Simulation summary

HSE06 hybrid DFT predicts that Y4Po3Te in Pm-3m has an incompressibility of 60 GPa. r2SCAN meta-GGA gives BaFe4InO7 in F-43m (remark: not the ground state) a volume per atom of 13 A^3/atom. SevenNet-0+D3(BJ) (machine-learned potential) predicts that K2HgCl4 in C2/m (remark: doubtful: it relaxed to a cell whose proportions differ from the given one's by over 8%) has a ΔHf of -1.6 eV atom⁻¹. HSE06 hybrid DFT predicts that Au7In2Ga2 in C2/m (-1% biaxial strain in the (001) plane) has a volume per atom of 20 A^3/atom. DFT (PBEsol) predicts that PbHgZn2Te4 in P3m1 has a hole eff. mass (directional harmonic avg.) of 0.484 m_0 and a median photon energy hν for optical transitions of 3.329 eV. rVV10 predicts that Nb2ReS6 in Cm has a volume per atom of 19 A^3/atom. r²SCAN-L predicts that ZrTi5AlP2 in Amm2 has a near-Fermi-level density of states (DOS, window half-width ≈ 0.2 eV) of 0.470 states/eV per atom. AM05 predicts that Sr2MnReO6 in Fm-3m (under an applied pressure of 16 GPa) (remark: doubtful) has a near-Fermi-level density of states (DOS, window half-width ≈ 0.2 eV) of 0.303 states/eV per atom, a spin polarisation near the Fermi level of -4.76 % and a largest local spin magnetic moment μ_spin of 2.087 Bohr magnetons.